{"formula": "cyclo[CCH2CHCHCHCHCH2CH] adsorbed on Al-terminated θ-CuAl2(001)", "xc": "rev-vdW-DF2", "remark": "this method missed its lab check", "formation energy (against CH4(g) and H2(g)) [eV]": 8.29}
{"formula": "atomic H adsorbed on Mo(110) precovered with 1.7 (Cp) per nm²", "case": "1.75 nm² cell", "xc": "r²SCAN+rVV10//rev-vdW-DF2", "remark": "the same calculation in rev-vdW-DF2 missed its lab check on clean surfaces", "formation energy (against H2(g)) [eV]": -0.79}
{"formula": "α-cristobalite SiO2(101) surface with 4.9 single silanol groups per nm²", "case": "N atom (in C8H22HfN3; bonded to 2 H and Hf; accepting an H bond from O) of the adsorbed product of the step O-Hf(NEt2)3* + NH3 → O-Hf(NH2)(NEt2)2* + HNEt2 (earlier: Hf(NEt2)4 binds at O-H and loses NEt2 as HNEt2), coverage 0.61 per nm²", "xc": "PBEsol ΔSCF on r²SCAN+rVV10 geometries", "remark": "its lab check passed, but had no case like this; the product may have lower forms", "core-level N 1s binding energy (from the vacuum level of the adsorbate-free surface, calibrated to one measured line) [eV]": 403.42}
{"formula": "reaction Ru(dmbd)(CO)2* → Ru(dmbd)(CO)* + CO* on Ru(10-15)", "case": "dmbd: 2,3-dimethylbutadiene", "xc": "harmonic transition-state theory on r²SCAN+rVV10//rev-vdW-DF2", "remark": "the same calculation in rev-vdW-DF2 missed its lab check on barriers; a bond is so stretched that an adsorbate may be little more than its pieces; the barrier may be far too high, as the path may not begin at the reactant's lowest pose; the path may not begin at the reactant's pose", "log10 of the forward rate constant in s⁻¹ (200 °C)": 6.3, "log10 of the forward rate constant in s⁻¹ (300 °C)": 7.3, "log10 of the forward rate constant in s⁻¹ (400 °C)": 8.1}
{"formula": "Ta", "sg": "Im-3m", "case": "(6 5 -1) surface, unreconstructed, vicinal to (110)", "xc": "RPBE on rescaled PBEsol geometries", "remark": "not checked against measurements", "surface energy [J/m2]": 2.36}
{"formula": "an isolated pair of neutral Ga and Lu atoms", "case": "lowest electronic state found, classical scattering by the repulsive part of the potential, by centre-of-mass energy", "xc": "scalar-relativistic PBE0", "remark": "not checked against measurements", "momentum-transfer cross section (at 100 eV) [Å²]": 4.47, "momentum-transfer cross section (at 300 eV) [Å²]": 2.83, "momentum-transfer cross section (at 1000 eV) [Å²]": 1.61, "momentum-transfer cross section (at 3000 eV) [Å²]": 0.905}
{"formula": "cubic AlAs", "case": "potassium atom occupying an aluminum lattice site (K_Al)", "xc": "DD-RSH-CAM", "remark": "not converged with the cell's size", "zero phonon line (electron capture at charge 0) [eV]": 1.26, "relaxation energy (electron capture at charge 0) [eV]": 0.53, "mean phonon energy (electron capture at charge 0) [meV]": 26, "lower bound on the Huang Rhys factor (electron capture at charge 0)": 20.4, "classical barrier to nonradiative capture (electron capture at charge 0) [eV]": 0.25, "emission peak if radiative (electron capture at charge 0) [eV]": 0.72}
{"formula": "ZrN", "sg": "No. 225", "case": "silicon atoms randomly occupying zirconium lattice sites, 12.0 per 100 lattice sites, or 24% of the Zr sites, atoms at rest, averaged over directions", "xc": "PBEsol + Kubo-Greenwood", "remark": "not checked against measurements; the lattice partly rebuilt itself on relaxing", "residual resistivity [μΩ cm]": 162, "residual resistivity per defect concentration [μΩ cm per % of sites]": 13}
{"formula": "gas-phase dissociative electron attachment e⁻ + AsH(NHMe)2 → As(NHMe)2⁻ + H", "xc": "ωB97M-V//ωB97X-D3(BJ)", "remark": "not checked against measurements", "thermochemical threshold energy at 0 K [eV]": 2.11}
{"formula": "abstraction reaction SiH4 + O → SiH3 + OH in the gas phase", "xc": "transition-state theory with Eckart tunneling on CCSD(T)//ωB97X-D3(BJ)", "remark": "this method's rates of abstraction were about tenfold off measurements; a structure keeps a stray imaginary mode", "log10 of the rate constant in cm³ molecule⁻¹ s⁻¹ (100 °C, high-pressure limit)": -13.5, "log10 of the rate constant in cm³ molecule⁻¹ s⁻¹ (200 °C, high-pressure limit)": -12.8, "log10 of the rate constant in cm³ molecule⁻¹ s⁻¹ (300 °C, high-pressure limit)": -12.3, "log10 of the rate constant in cm³ molecule⁻¹ s⁻¹ (400 °C, high-pressure limit)": -12.0}
{"formula": "a-Si3N4 with an areal density of 4.3 per nm² for NH2 and 4.3 per nm² for NH", "case": "reaction NH2* + Si(nBu)(OH)3 → C4H11O3Si* + NH3 (Si(nBu)(OH)3 = butyltrihydroxysilane), 1.16 nm² cell", "xc": "optB88-vdW//r²SCAN+rVV10", "remark": "not checked against measurements; its edge-sharing tetrahedra may be unusually reactive; one patch of a glass that a learned potential made; the slab has a lower form", "reaction energy (from the separated reactants to the adsorbed products) [eV]": -1.85, "reaction energy (from the separated reactants to the separated products) [eV]": -1.43, "desorption energy of the gaseous product [eV]": 0.43}
{"formula": "F interstitial in an amorphous In-Zn mixed oxide (In:Zn = 1:2 by moles of metal)", "case": "charge -1, as a fluoride ion, with F bonded to Zn at 1.88 Å, Zn at 2.26 Å, Zn at 2.30 Å", "xc": "r2SCAN", "remark": "a learned potential made the glass", "highest harmonic wavenumber of the defect's atoms, with the host held [cm-1]": 432, "Bader charge of that F [e]": -0.80}
{"formula": "the gas-phase reaction TiCl(OMe)3 → Ti(OMe)3 + Cl", "xc": "PBE0-D3(BJ)", "bond dissociation enthalpy at 298 K [kJ/mol]": 415.8, "reaction entropy at 298 K and 1 bar [J/(mol K)]": 173}
{"formula": "an isolated pair of neutral Te and Tl atoms", "case": "lowest electronic state found, relative to the separate atoms", "xc": "scalar-relativistic r²SCAN", "remark": "not checked against measurements; lacks spin-orbit coupling, which matters here", "interaction energy (1.2 Å apart) [eV]": 149.4, "interaction energy (1.3 Å apart) [eV]": 96.82, "interaction energy (1.4 Å apart) [eV]": 63.10, "interaction energy (1.5 Å apart) [eV]": 41.12, "interaction energy (1.6 Å apart) [eV]": 26.56, "interaction energy (1.8 Å apart) [eV]": 10.19}
{"formula": "In-Zn-O in the amorphous phase (In:Zn at. ratio 5:1)", "case": "O atom (bonded to 3 In; 3.97 Å from the defect) at interstitial H (charge -1; as a hydroxyl; nearest metals In at 2.4 Å, In at 2.7 Å, In at 2.7 Å, In at 2.7 Å and In at 2.8 Å)", "xc": "r2SCAN", "remark": "not checked against measurements; a learned potential made the glass; it may ionize in a larger cell; metals trap two of the electrons, and in HSE06 such forms are almost never as stable as charge +1; without the cell's charged background, about 0.2 eV higher per unit of positive charge; with the core hole its sign may differ", "initial-state O 1s binding-energy shift (relative to its element's mean in the defect-free film) [eV]": -0.10, "initial-state O 1s binding-energy shift (relative to the same atom without the defect) [eV]": 0.24}
{"formula": "In-Ga-O in the amorphous phase (In:Ga at. ratio 3:1)", "case": "O atom (bonded to 3 In at 2.07 to 2.26 Å), defect-free, quenched sample 2", "xc": "HSE06 on r²SCAN geometries", "remark": "such values missed their lab check; a learned potential made the glass", "quadrupole coupling C_Q of ¹⁷O [MHz]": 2.56}